Compound  Symmetry  System  Functional  Remark  Result
Ti$_3$TaMo$_8$  Immm  substitutional tungsten on the molybdenum site (WMo) (next to 4 Mo, 1 Ta and 3 Ti), site fraction 1/24  HSE06  -  density of states within about 0.4 eV of the Fermi level 0.584 states/eV per atom
K2FeRuS6  R3m  -  PET-OMat-S (machine-learned potential)  -  bulk modulus 30 GPa
VHf2Se4S2  C2/m  -  rVV10  -  volume 23.2 Å³/atom
ScTi$_2$N$_2$  Immm  (010) face, 8.2 Å thick film  LDA  -  work function 3.43 eV
scheelite-type LiBiF$_4$  -  (001) face, 11.2 Å thick film  LDA  -  ionization potential 7.74 eV
ordered SnS$_{1.2}$Se$_{0.8}$  Cm  substitutional chlorine on the selenium site (ClSe) (site 3 of 4), site fraction 1/8  HSE06+D3(BJ)  doubtful: it includes the strain energy of another functional's geometry  substitution energy -0.35 eV
AlB2-type TiB2  P6/mmm  Nb substituting for Ti, 6.25% Nb  r²SCAN  -  lattice constant a 3.031 Å; lattice constant c 3.227 Å; mean distance from the doped site to its 12 nearest neighbours 2.403 Å; change in volume per atom 0.533 %
ZnAl$_2$GeN$_4$  I$\bar{4}$2m  substitutional sulfur on the nitrogen site (SN), site fraction 1/20  r²SCAN  -  lattice constant a 4.507 Å; lattice constant c 8.838 Å; mean distance from the doped site to its 4 nearest neighbours 2.271 Å; change in volume per atom 3.352 %
Hf2Ge  I4/mcm  Mg substituting for Ge, 1 in 8  LDA  -  density of states within about 0.4 eV of the Fermi level 0.591 states/eV per atom
Rh$_2$Ga$_2$Ge  P$\bar{3}$m1  (10$\bar{1}$0) face, 14.3 Å thick film  LDA  -  density of states within about 0.2 eV of the Fermi level 0.537 states/eV per atom
ordered Ba$_{0.5}$Ca$_{0.5}$Au$_5$  Pmmm  neutral native gold interstitial (Au$_\text{i}$), cell size N$_{atoms}$ = 24  r²SCAN  -  density of states within about 0.4 eV of the Fermi level 0.324 states/eV per atom
InRhO$_3$ perovskite  -  (100) face, 5.4 Å thick film  PBEsol  -  ionization potential 5.39 eV
Heusler UNi$_2$In  -  (110) face, 6.8 Å thick film  LDA  -  magnetic moment 0.39 μB/atom
NaSeAsS  Cc  Mg substituting for Na, 1 in 8  HSE06  doubtful  calculated widest gap near the Fermi level 0.477 eV
IrGe$_4$  P3$_1$21  substitutional tantalum on the germanium site (TaGe) (site 2 of 3), site fraction 1/24  r²SCAN  -  density of states within about 0.4 eV of the Fermi level 0.210 states/eV per atom
CuIn$_3$  P2$_1$/m  (110) face, 7.1 Å thick film  LDA  doubtful  density of states within about 0.2 eV of the Fermi level 0.390 states/eV per atom
Ti$_2$Ru  I4/mmm  (100) face, 7.6 Å thick film  r²SCAN  -  work function 3.58 eV
NbMoSe2Te2  P-6m2  neutral Nb vacancy, 24-atom cell, from the pure elements  rev-vdW-DF2  -  formation energy 4.32 eV
TaWSe$_3$Te  Imm2  neutral tungsten vacancy defect (VW), cell size N$_{atoms}$ = 24  r2SCAN+rVV10  -  mean outward shift of the defect site's first shell of neighbours 0.040 Å; largest shift of a host atom 0.470 Å
perovskite ZnGeO$_3$  Pnma  substitutional indium on the germanium site (InGe), site fraction 1/8  LDA  doubtful: it includes the strain energy of another functional's geometry  substitution energy 2.69 eV
MnIr$_3$  P$\bar{6}$m2  (11$\bar{2}$0) face, 8.0 Å thick film  PBEsol  doubtful  density of states within about 0.2 eV of the Fermi level 1.139 states/eV per atom; spin polarisation near the Fermi level 12.14 %; largest spin moment on one atom 3.377 μB
Hf$_5$TiC$_3$N$_3$  P3m1  substitutional boron on the carbon site (BC) (site 1 of 3), site fraction 1/9  PBEsol  -  density of states within about 0.4 eV of the Fermi level 0.234 states/eV per atom
RaMnSbF  P4/nmm  (101) face, 8.2 Å thick film  PBEsol  not the ground state  magnetic moment 0.91 μB/atom
Sc$_5$SnTe$_5$  C2/m  -  SevenNet-l3i5 (machine-learned potential)  -  lowest optical phonon at the zone centre (negative if imaginary) 37.85 cm⁻¹
Fr2ZnF4  I4/mmm  S substituting for F (next to 1 Zn), 1 in 20  r2SCAN+D3(BJ)  -  calculated widest gap near the Fermi level 3.608 eV; calculated gap between filled and empty levels 0.000 eV
Mg3La3Au2In  P31m  -  r²SCAN  -  lattice constant a 7.708 Å; lattice constant c 4.575 Å
BaMgAu  P-62m  (10-10) surface, 14.0 Å film  PBEsol  -  work function 2.33 eV
AlGaSe$_3$  Cc  -  HSE06  -  formation energy -0.85 eV/atom
Fe$_4$Co$_4$PtNi  Amm2  (010) face, 7.2 Å thick film  BLYP  -  work function 3.95 eV
CrOCl  Pmmn  sheet, 1 layer  rev-vdW-DF2  -  largest spin moment on one atom 2.832 μB
Ca$_3$CrN$_3$  Cmcm  (001) face, 12.5 Å thick film  r²SCAN  -  mean distance to the nearest neighbour 2.038 Å; distance between the film's outermost nuclei 10.04 Å; shortest distance between two atoms 1.735 Å
Pt$_6$PdSn  P4/mmm  substitutional cadmium on the tin site (CdSn), site fraction 1/4  SG4  -  density of states within about 0.4 eV of the Fermi level 1.028 states/eV per atom